First-principles data

- Hf5Te (C2/m): SOGGA formation energy from the elements -0.2 eV atom⁻¹
- BiInO2S (P4mm): PBEsol formation energy from the elements -1.2 eV atom⁻¹